Computed values

Task: estimate the HSE06 result for orthorhombic Zr3Pd4SbPAs2 (Fmm2).
Answer: CBM effective mass 0.33 m_0

Q: What does r2SCAN give for Ba2SiSe3S (P21) (remark: doubtful)?
A: The CBM effective mass is 0.62 m_0.

Q: What does GLLB-SC give for monoclinic CdGeBr4 (C2/m)?
A: The CBM effective mass is 0.49 m_0.

Q: What does TASK give for tetragonal Mg2GeSe4 (I-42m)?
A: The CBM effective mass is 0.84 m_0.

Task: estimate the r2SCAN result for orthorhombic Cd4ZnSe2Te3 (Imm2).
Answer: CBM effective mass 0.09 m_0

Q: What does rSCAN give for hexagonal K2HfF6 (P-62m)?
A: The CBM effective mass is 0.66 m_0.

Q: What does r2SCAN give for Sc4AlAs3Se3 (Pmm2)?
A: The CBM effective mass is 1.40 m_0.

Q: What does rVV10 give for an atomically thin sheet of rhombohedral H3OBr (R3m) (3 ML)?
A: The CBM effective mass is 0.45 m_0.